First-principles data

CoNi₃SiGe₃ in Pm (+4.5% shear, axes [100] and [010]) was studied in PBEsol, where its electronic density of states near the Fermi level (within about 0.2 eV) equals 0.302 states/eV per atom, its strain energy per atom equals 10.49 meV/atom and its shear component of the stress tensor equals 5.887 GPa. Within PBEsol, manganese (Mn) in Fm3̄m (remark: doubtful) is found to have a Poisson's ratio (Hill) of 0.300 and a vL (polycrystal) of 7.547 km/s. In experiments on Mn (I-43m), the longitudinal speed of sound is 5.56 km/s (298 K). In experiments on Mn (cubic), the Poisson's ratio is 0.24. Within HSE06, a sheet of SnHfSSe3 is found to have a calculated smallest valence-to-conduction band gap at the same k-point of 1.300 eV. HfSi in Cmmm was studied in PBE+SOC, where its electronic density of states near the Fermi level (within about 0.2 eV) equals 0.392 states/eV per atom. TlGaSeTe in P6̄m2 (+3% biaxial (0001) strain at constant perpendicular cell length) was studied in PBE+D3(BJ), where its strain energy per atom equals 12.35 meV/atom and its mean in-plane stress (negative in compression) equals 2.106 GPa. Within r2SCAN, Na₉Sn₄ in Cmcm (+3% biaxial (001) strain at constant perpendicular cell length) is found to have an average nearest-neighbor distance of 3.138 Å, a shortest Na nearest-neighbour distance of 3.134 Å and a first-shell Na bond distance (max.) of 4.118 Å. Within MS2, ordered Zr₀.₅Ti₀.₅I₄ in P2 is found to have a calculated smallest valence-to-conduction band gap at the same k-point of 1.401 eV. Within PBEsol, ordered Sn₀.₁Si₀.₄Ge₀.₅ in Cm (-1.5% [010] uniaxial strain) is found to have an atomic volume of 22 Å^3/atom.